Simulation summary

monoclinic La6Sb5Se [C2/m, monoclinic], Y_{La} (site 1 of 2), 1 in every 18 substituted | HSE06 | substitution energy: 0.39 eV
tetragonal Y3ScIr4 [P4/mmm, tetragonal], neutral v_{Sc}, 32-atom supercell, elemental reference states | MACE-MPA-0 (machine-learned potential) | formation energy: 4.66 eV
YGe2NbO8 [I-4m2], Sb substituting for Ge (site 1 of 2), 1 in 6 | HSE06 | calculated E_LUMO − E_HOMO: 0.000 eV
tetragonal Ag2ZnAsS4 [I-4, tetragonal], Si_{As}, 1 in every 4 substituted | r2SCAN (remark: doubtful: the cells may differ in a second way, such as a distortion that only some of them made, so their differences needn't come from the stated change) | average DOS within approximately ±0.4 eV of the Fermi level: 0.173 states/eV per atom
rhombohedral ordered Hf0.5Ti0.5NiSi [R3m, rhombohedral], neutral v_{Si} (4-fold site), 24-atom supercell, elemental reference states | TPSS (remark: doubtful: it includes the strain energy of another functional's geometry) | formation energy: 4.58 eV
α-Sn [Fd-3m, cubic], Mo_{Sn}, 1 in every 32 substituted | r2SCAN | total magnetization of the cell: 2.015 μ_B | largest single-site spin moment (m_max): 1.944 μ_B
VSn3S6Se2 [P2/m], In substituting for Sn (site 2 of 3), 1 in 6 | MACE-MPA-0 (machine-learned potential) (remark: doubtful: it includes the strain energy of another functional's geometry) | substitution energy: 0.31 eV
monoclinic ordered Cd0.75Zn0.25S [Pm, monoclinic], neutral v_{S} (site 6 of 8), calculated in a cell of 32 atoms | r²SCAN+SOC | calculated widest gap in the density of states around E_F: 1.815 eV | calculated E_LUMO − E_HOMO: 1.815 eV
monoclinic ordered Cd0.625Zn0.375Se [Cm, monoclinic], neutral Cd_{Zn} (site 1 of 3), calculated in a cell of 32 atoms | evGW0@r²SCAN | calculated widest gap in the density of states around E_F: 1.689 eV | calculated E_LUMO − E_HOMO: 1.689 eV
trigonal Ca2SF2 [P-3m1, trigonal], (10-11) surface, thickness t = 9.0 Å | SG4 | E_vac − E_CBM: 1.10 eV
rhombohedral ordered Ga1.5Al0.5NP [R3m, rhombohedral], (11-20) surface, thickness t = 7.0 Å | PBEsol | ionization potential (IP): 5.34 eV
monoclinic Ta3Si5C8 [Pm, monoclinic], Ga_{Si} (site 4 of 5), 1 in every 10 substituted | PET-OMAD-S (machine-learned potential) | substitution energy: 0.42 eV
anatase-type ZrO2, (110) surface, thickness t = 5.7 Å | HSE06@PBE | calculated electronic band gap: 5.76 eV; vs observed: bulk ZrO2 (phase not stated): band gap = 5.8 eV
orthorhombic Zr3PtN [Cmcm, orthorhombic], (110) surface, thickness t = 9.6 Å | HSE06 | calculated electronic band gap: 0.00 eV
rhombohedral LiYPo2 [R-3m, rhombohedral], (11-20) surface, thickness t = 13.1 Å | r²SCAN+SOC (remark: doubtful: it includes the strain energy of another functional's geometry) | surface energy: 0.52 J/m²
Ni3PdTi4 [Cm] | r2SCAN | average DOS within approximately ±0.4 eV of the Fermi level: 0.964 states/eV per atom